DFT results

[B3LYP-D4/C-PCM] fourth transition state (TS4) of H3PO4 attack on the Si-O bond of the SiO2 model cluster SiF3-OSi(OH)3 in water, 1 further explicit water, etchant at 1 mol/L, associative path; at this point: Si-O breaks: Si-O distance (bond to the leaving group) = 3.210 Å, magnitude of the imaginary frequency = 44 cm-1
[r2SCAN+rVV10] bare W(110) surface, C atom (bonded to 3 H and C; one of 3 alike) of intact adsorbed GaEt3, coverage 0.88 per nm² (remark: at best metastable, as a reacted form is lower): shortest bond length C-H = 1.09 Å, longest bond length C-H = 1.10 Å, bond length C-C = 1.52 Å, height above the adsorbate-free surface's top heavy atom = 3.4 Å
[GGA-PBEsol] O at the Σ3 (112)[1-10] symmetric tilt grain boundary in bcc Ta, one solute atom per 0.80 nm² (remark: the same calculation in r2SCAN missed its lab check): segregation energy from an interstitial site in bulk Ta (negative if bound) (most stable site) = -0.35 eV
[harmonic transition-state theory on rev-vdW-DF2] elementary step AlH(CH3)2* → Al(CH3)2* + H* on the Al termination of RuAl(100) at 22.3 nm⁻² Ru precoverage, 1.07 nm² cell (remark: this method missed its lab check on clean surfaces' barriers; the layer has a lower arrangement that the search missed; the program warned about an electronic state; the layer is metastable): log10 of the reaction probability per collision from the gas (300 °C) = 0.0